DFT-HSE06 run on H-decorated N_Si near the (001) Si–Si3N4 interface, z = 2.1 Å into Si, with z = 0 at interface 1 (remark: one site in one model) finished: net spin magnetic moment in charge state +1 = 1 μB, maximum Hirshfeld spin moment on a single atom (Si), charge state +1 = 0.49 μB
LAK on r2SCAN geometries run on In2O3 in the amorphous phase, In atom (bonded to 5 O; 3.02 Å from the defect) at an O vacancy (charge +2; the missing O was bonded to 4 In; nearest metals In at 2.1 Å, In at 2.1 Å, In at 2.6 Å, In at 3.0 Å and In at 3.5 Å) (remark: such values missed their lab check, which had only other elements; a learned potential made the glass) finished: C_Q(¹¹⁵In) = -367 MHz
DFT-r2SCAN run on H interstitial (H_i) near the interface, m-ZrO2(001) on a-SiO2, in a-SiO2, 0.7 Å from interface 1, bonded to 1 O when q = +1 and to 1 Si when q = -1, EF − E_VBM(m-ZrO2) = 0, H2 molecular reference (remark: one site in one model; its depth differs with its charge; not checked against measurements) finished: formation energy, charge state +1 = -3.14 eV
HISS run on HfO2 in Pca21, interstitial O, spin-polarized, total moment 1 μB at charge state -1 and 0 μB at charge state -2 (remark: one charge is never the lowest (negative U); this method missed its lab check) finished: double acceptor level (2-/1-) above Ev = 2.34 eV, double acceptor level (2-/1-) below Ec = 4.63 eV
HSE06 on r2SCAN geometries run on amorphous oxide with a metal composition of In:Ga:Zn = 2:1:3, O atom (bonded to 3 Zn; 2.85 Å from the defect) at an O vacancy holding one H (charge +1; as H on metal; the missing O was bonded to 2 In and 2 Zn; nearest metals Zn at 1.8 Å, In at 2.0 Å, In at 2.5 Å, Zn at 2.7 Å and In at 3.5 Å) (remark: such values missed their lab check; a learned potential made the glass) finished: ¹⁷O QCC (C_Q) = -3.45 MHz
DFT-r2SCAN run on near-interface Ge dangling-bond defect in Al2O3/Ge(001) (three Ge neighbors) after substitution of B for the undercoordinated atom, 0.5 Å deep in Ge, interface 2, bottom Ge(001)/Al2O3 interface (remark: one site in one model; the same calculation in HSE06 missed its lab check) finished: thermodynamic transition level ε(0/-1) relative to the Ge valence band maximum = 0.16 eV
r2SCAN+rVV10 run on OH-terminated α-cristobalite SiO2(101) with 4.9 single Si-OH groups per nm², band of the O-H stretch of hydrogen-bonded OH bonded to Si (one mode per cell) at the reacting site after the step O-SiMe3* + AlCl3 → O-AlCl2* + SiMe3Cl (earlier: SiMe3(NMe2) binds at O-H and loses NMe2 as HNMe2), supercell cross-section 1.6 nm² (remark: the product may have lower forms) finished: average length of the stretching bonds = 0.971 Å, k∥ (Cartesian, interatomic, along the bond) = 44.5 eV/Å², length of the H···Cl hydrogen bond = 2.25 Å
ωB97X-D3(BJ) run on gaseous MnCp(CO)2(OH2)⁺, doublet, cation of: aquadicarbonyl(cyclopentadienyl)manganese finished: zero-point energy = 3.481 eV
DFT-HSE06 run on monoclinic ZrO2, Os-for-Zr substitution, charge +2, spin 1, about C1 symmetry, nucleus: O with 1 Os at 2.02 Å and 3 Zr at 2.24 to 2.39 Å, 2.02 Å from the atom with the most spin finished: ¹⁷O HFC principal value Aii (lowest in magnitude) = -4.34 MHz, ¹⁷O principal hyperfine coupling constant (middle by magnitude) = 5.03 MHz, ¹⁷O HFC principal value Aii (greatest in magnitude) = -14.2 MHz, core contribution to the ¹⁷O Fermi contact term = 5.00 MHz
r2SCAN+rVV10 on rescaled rev-vdW-DF2 geometries run on Ru(10-11) with one top-layer Ru atom replaced by Ta (remark: the same calculation in rev-vdW-DF2 missed its lab check on pure metals) finished: Ta_Ru defect formation energy with chemical potentials from solid Ta and solid Ru = -0.99 eV, impurity segregation energy, E(this site) − E(same site type 4.4 Å deep) = -0.20 eV
DD-PBE0 on HSE06 geometries run on cubic Y2O3 in Ia-3, Ge on Y's site next to a vacancy of O, charge -2, spin 1/2, on the Y site with 6 O at a mean 2.28 Å, about C1 symmetry, nucleus: O with 1 Ge at 1.93 Å and 3 Y at 2.23 to 2.34 Å, 1.93 Å from the atom with the most spin finished: isotropic hyperfine parameter a for ¹⁷O = -7.76 MHz, A_dip(¹⁷O) (A∥ = A_iso + 2A_dip) = -7.98 MHz, ¹⁷O NQCC = -4.85 MHz, site spin magnetisation (Voronoi-cell integration) = 0.055 electrons
rev-vdW-DF2 run on CH3CH2I* dissociation to CH3CHI* + H* on C6H6/Mo(110) with 1.7 C6H6 species/nm², cell cross-section 1.75 nm^2 (remark: this method missed its lab check on clean surfaces' barriers; any barrier to entering the layer is left out; only an estimate, as no saddle converged; a reactant or product has no intact minimum; further bonds break past the saddle) finished: apparent activation energy relative to the gas-phase reactant = -1.10 eV